Simulation summary

| formula | theory | aluminum-fluorine distance in the activated complex (bond being broken) [Å] | TS imaginary mode frequency with a frozen slab (absolute value) [cm⁻¹] | net atomic Bader charges summed over the adsorbate in the transition state [e] | zero-point energy contribution to the forward activation barrier [eV] |
|---|---|---|---|---|---|
| *AlH2F → *AlH2 + *F on Ni2Al3(10-11) (Al-terminated) | rev-vdW-DF2 | 3.03 | 92 | -1.44 | -0.02 |